Task: estimate the r²SCAN+rVV10 result for a tetragonal InGaSb₂(100) [zincblende (110)]/tetragonal HgCdTe₂(001) [zincblende (100)] stack.
Answer: separation work 0.37 J/m^2, shortest nearest-neighbour distance across the interface 2.68 Å and interface dipole barrier -0.01 eV

Task: estimate the r²SCAN+rVV10 result for a pyrite CuS₂(100)/cubic BaZrO₃(100) stack (remark: this method failed a lab check: work of separation).
Answer: separation work 0.69 J/m^2